Calculated properties

We ran r²SCAN on B2 Ca1 Co1 Ru1 (I-4m2) and found that its interband ε2 (0.5 eV) is 7.6, its interband ε2 (0.75 eV) is 9.1, its interband ε2 (1 eV) is 11, its interband ε2 (1.25 eV) is 7.7, its interband ε2 (1.5 eV) is 8.1 and its interband ε2 (2 eV) is 11.
We ran r²SCAN on Sc2Hf3Al (Cmmm) and found that its interband ε2 (3 eV) is 13 and its interband ε2 (5 eV) is 6.5.